gaseous InCl(hfac), name: chloro(hexafluoroacetylacetonato)indium by ωB97M-V//ωB97X-D3(BJ) (remark: not checked against measurements) → EA_ad 3.53 eV